Compound  Case  Method  Net Bader charge on the adsorbate [e]  Work function change on adsorption [eV]  Highest harmonic wavenumber of the adsorbate [cm-1]
CH<sub>3</sub>OH adsorbate on Ru(0001) predosed with 1.3 dmbd per square nanometre  1.59 nm² cell, dmbd: 2,3-dimethylbutadiene  rev-vdW-DF2  -0.01  -0.29  3453